[r2SCAN ΔSCF on r2SCAN+rVV10 geometries] amorphous HfO₂ surface with OH at an areal density of 6.7 nm⁻², surface Hf atom (bonded to 7 O, and to Cl of the adsorbate; 3.3 Å below the adsorbate-free surface's top heavy atom) beside intact adsorbed SiMeCl3, 0.84 nm⁻² coverage (remark: its lab check passed, but had no case like this; one small patch, and a learned potential made the glass; at best metastable, as a reacted form is lower; a bond of the surface opens; less sure for a transition metal in a compound): Hf 4f7/2 CLS relative to the substrate component = 0.44 eV, initial-state component of the Hf 4f7/2 binding energy shift with respect to the substrate line = 0.44 eV, screening component of the substrate-referenced hafnium 4f7/2 binding-energy shift = 0.00 eV